Na incorporated on the Ca sublattice (Na$_{\mathrm{Ca}}$) in B1 calcium sulfide was studied in r2SCAN, against HSE06's band edges, where its depth of the deepest CTL from the closest band edge equals 0.38 eV, its donor ionization energy equals 3.42 eV and its acceptor ionization energy of the dopant equals 0.38 eV.
Within r2SCAN+rVV10, against HSE06's band edges, a H interstitial (H$_{\mathrm{i}}$) in MgY$_{2}$Se$_{4}$ spinel is found to have a depth of the deepest CTL from the closest band edge of 0.79 eV, a H$_{i}$ donor level below the CBM of 0.79 eV and an energy of the defect's acceptor level (E$_{VBM}$ = 0) of 1.38 eV.
N incorporated on the O sublattice (N$_{\mathrm{O}}$) in potassium orthogermanate (P$\bar{1}$) was studied in r2SCAN, against HSE06's band edges, where its depth of the deepest CTL from the closest band edge equals 1.48 eV, its donor ionization energy equals 3.44 eV and its acceptor ionization energy of the dopant equals 3.06 eV.
A H interstitial (H$_{\mathrm{i}}$) in tetragonal sodium thiophosphate was studied in r2SCAN, against HSE06's band edges, where its depth of the deepest CTL from the closest band edge equals 1.35 eV, its donor ionization energy equals 1.35 eV and its acceptor level of interstitial hydrogen above the valence-band maximum equals 2.02 eV.
Within r2SCAN+rVV10, against HSE06's band edges, Na incorporated on the Hg sublattice (Na$_{\mathrm{Hg}}$) in Hg$_{3}$Te$_{2}$IBr (C2/m) is found to have a depth of the deepest CTL from the closest band edge of 0.85 eV and a dopant acceptor ionization energy E$_{A}$ − E$_{V}$ of 0.85 eV.
N incorporated on the O sublattice (N$_{\mathrm{O}}$) in DyRbO$_{2}$ (R$\bar{3}$m) was studied in r2SCAN, against HSE06's band edges (remark: 4f levels left out), where its depth of the deepest CTL from the closest band edge equals 2.43 eV, its donor ionization energy equals 3.63 eV and its energy of the defect's acceptor level (E$_{VBM}$ = 0) equals 2.43 eV.
Within a hydrogen-like model (on r2SCAN's band mass), interstitial H in TlAs2O6 (P-31m) is found to have a depth of the deepest CTL from the closest band edge of 0.02 eV and a donor ionization energy of 0.02 eV.
N incorporated on the O sublattice (N$_{\mathrm{O}}$) in GaRb$_{3}$O$_{3}$ (C2/m) was studied in r2SCAN, against HSE06's band edges, where its depth of the deepest CTL from the closest band edge equals 1.59 eV, its donor ionization energy equals 3.26 eV and its acceptor ionization energy of the dopant equals 2.50 eV.
Na incorporated on the Cd sublattice (Na$_{\mathrm{Cd}}$) in Cd$_{3}$O$_{2}$Cl$_{2}$ (P2$_{1}$/c) was studied in r2SCAN, against HSE06's band edges, where its depth of the deepest CTL from the closest band edge equals 0.98 eV, its donor ionization energy equals 2.68 eV and its acceptor ionization energy of the dopant equals 0.98 eV.
Li incorporated on the Mg sublattice (Li$_{\mathrm{Mg}}$) in AlMgH$_{5}$ (C222$_{1}$) was studied in r2SCAN, against HSE06's band edges, where its depth of the deepest CTL from the closest band edge equals 2.05 eV, its donor ionization energy equals 2.34 eV and its dopant acceptor ionization energy E$_{A}$ − E$_{V}$ equals 2.05 eV.
Within r2SCAN, against HSE06's band edges, F on O's site in Rb2Al2Si3O10 (Fdd2) is found to have a depth of the deepest CTL from the closest band edge of 1.44 eV, a depth of the impurity donor level below the bottom of the conduction band of 1.44 eV and an energy of the defect's acceptor level (E$_{VBM}$ = 0) of 5.07 eV.
A H interstitial (H$_{\mathrm{i}}$) in YLiTe$_{2}$ (R$\bar{3}$m) was studied in r2SCAN+rVV10, against HSE06's band edges, where its depth of the deepest CTL from the closest band edge equals 0.70 eV, its donor ionization energy equals 0.88 eV and its acceptor level of interstitial hydrogen above the valence-band maximum equals 0.70 eV.
Within r2SCAN+rVV10, against HSE06's band edges, a H interstitial (H$_{\mathrm{i}}$) in guanajuatite (bismuth selenide) is found to have a depth of the deepest CTL from the closest band edge of 0.36 eV, a donor ionization energy of 0.36 eV and an acceptor level of interstitial hydrogen above the valence-band maximum of 1.18 eV.
Be incorporated on the Al sublattice (Be$_{\mathrm{Al}}$) in beta-aluminum hydride was studied in r2SCAN, against HSE06's band edges, where its depth of the deepest CTL from the closest band edge equals 2.15 eV, its donor ionization energy equals 2.15 eV and its acceptor ionization energy of the dopant equals 2.15 eV.
A H interstitial (H$_{\mathrm{i}}$) in alpha-rhombohedral boron was studied in r2SCAN, against HSE06's band edges, where its depth of the deepest CTL from the closest band edge equals 0.78 eV, its donor ionization energy equals 0.78 eV and its acceptor level of interstitial hydrogen above the valence-band maximum equals 1.32 eV.
Within r2SCAN, against HSE06's band edges, a H interstitial (H$_{\mathrm{i}}$) in Zn$_{2}$SrP$_{2}$ (P$\bar{3}$m1) is found to have a depth of the deepest CTL from the closest band edge of 0.71 eV, a donor ionization energy of 0.76 eV and an acceptor level of interstitial hydrogen above the valence-band maximum of 0.71 eV.
A H interstitial (H$_{\mathrm{i}}$) in alpha-lanthanum sulfide was studied in r2SCAN+rVV10, against HSE06's band edges, where its depth of the deepest CTL from the closest band edge equals 0.36 eV, its donor ionization energy equals 0.36 eV and its acceptor level of interstitial hydrogen above the valence-band maximum equals 1.37 eV.
A H interstitial (H$_{\mathrm{i}}$) in HP-bismuth oxide was studied in r2SCAN, against HSE06's band edges, where its depth of the deepest CTL from the closest band edge equals 0.04 eV, its donor ionization energy equals 0.04 eV and its acceptor level of interstitial hydrogen above the valence-band maximum equals 2.59 eV.
A H interstitial (H$_{\mathrm{i}}$) in sodium silicide (C2/c) was studied in r2SCAN, against HSE06's band edges, where its depth of the deepest CTL from the closest band edge equals 0.66 eV, its donor ionization energy equals 0.66 eV and its acceptor level of interstitial hydrogen above the valence-band maximum equals 1.02 eV.
A H interstitial (H$_{\mathrm{i}}$) in InMg$_{2}$AgTe$_{4}$ (Pmn2$_{1}$) was studied in r2SCAN, against HSE06's band edges, where its depth of the deepest CTL from the closest band edge equals 0.86 eV, its donor ionization energy equals 0.86 eV and its energy of the defect's acceptor level (E$_{VBM}$ = 0) equals 1.16 eV.
Within r2SCAN+rVV10, against HSE06's band edges, P incorporated on the S sublattice (P$_{\mathrm{S}}$) in Tm$_{2}$TeS$_{2}$ (Immm) (remark: 4f levels left out) is found to have a depth of the deepest CTL from the closest band edge of 0.66 eV and an acceptor ionization energy of the dopant of 0.66 eV.
A H interstitial (H$_{\mathrm{i}}$) in Cu$_{3}$LuS$_{3}$ (R$\bar{3}$) was studied in r2SCAN, against HSE06's band edges, where its depth of the deepest CTL from the closest band edge equals 1.21 eV, its donor ionization energy equals 1.28 eV and its acceptor level of interstitial hydrogen above the valence-band maximum equals 1.21 eV.
Within r2SCAN+rVV10, against HSE06's band edges, a H interstitial (H$_{\mathrm{i}}$) in indium(III) chloride (C2/m) is found to have a depth of the deepest CTL from the closest band edge of 1.01 eV, a H$_{i}$ donor level below the CBM of 1.01 eV and an energy of the defect's acceptor level (E$_{VBM}$ = 0) of 3.91 eV.
P incorporated on the S sublattice (P$_{\mathrm{S}}$) in orthorhombic Cu$_{2}$BaS$_{2}$ was studied in r2SCAN, against HSE06's band edges, where its depth of the deepest CTL from the closest band edge equals 0.13 eV, its donor ionization energy equals 2.07 eV and its acceptor ionization energy of the dopant equals 0.13 eV.
Within r2SCAN, against HSE06's band edges, a H interstitial (H$_{\mathrm{i}}$) in perovskite RhSmO$_{3}$ (remark: 4f levels left out) is found to have a depth of the deepest CTL from the closest band edge of 0.40 eV, a donor ionization energy of 0.40 eV and an energy of the defect's acceptor level (E$_{VBM}$ = 0) of 2.28 eV.
Within r2SCAN, against HSE06's band edges, Sc incorporated on the Si sublattice (Sc$_{\mathrm{Si}}$) in AlSi$_{38}$BC$_{38}$N$_{2}$ (Pm) is found to have a depth of the deepest CTL from the closest band edge of 0.66 eV and an energy of the defect's acceptor level (E$_{VBM}$ = 0) of 0.66 eV.
Within r2SCAN+rVV10, against HSE06's band edges, S incorporated on the Cl sublattice (S$_{\mathrm{Cl}}$) in Cu$_{2}$TlICl$_{2}$ (P2$_{1}$/m) is found to have a depth of the deepest CTL from the closest band edge of 1.07 eV and a dopant acceptor ionization energy E$_{A}$ − E$_{V}$ of 1.07 eV.
N incorporated on the O sublattice (N$_{\mathrm{O}}$) in copper(I) sulfate (Fddd) was studied in r2SCAN, against HSE06's band edges, where its depth of the deepest CTL from the closest band edge equals 1.27 eV, its donor ionization energy equals 3.07 eV and its acceptor ionization energy of the dopant equals 1.27 eV.